Calculated properties

1. Co3Ni4Ag (P2/m, No. 10): GGA-PBE enthalpy of formation 0.18 eV atom⁻¹
2. La2NP (R-3m, No. 166), ε_biax = +0.5% in the (0001) plane: GGA-PBE volume 23.0 Å³/atom
3. PtAgCuAl (Pmmm, No. 47): AM05 electronic density of states near the Fermi level (within about 0.2 eV) 0.373 states/eV per atom, mean Fermi speed 7.037 10⁵ m/s
4. CdGeN2 (P3m1, No. 156): PET-OMat-S (machine-learned potential) enthalpy of formation 0.28 eV atom⁻¹
5. GeBiSbSe4 (I-4m2): vdW-DF-cx volume 27.2 Å³/atom
6. Ru2PdNiSi4 (Pm, No. 6): GGA-PBEsol (remark: doubtful) electronic density of states near the Fermi level (within about 0.2 eV) 0.211 states/eV per atom
7. Mg2ZnO3 (I4/mmm, No. 139), ε_biax = +1.6% in the (001) plane: PBE0@PBE computed E_gap 5.02 eV
8. CoClI, 2D sheet: GGA-PBEsol electronic density of states near the Fermi level (within about 0.2 eV) 1.797 states/eV per atom, near-EF spin polarization -67.45 %, highest spin moment of any atom 2.146 μB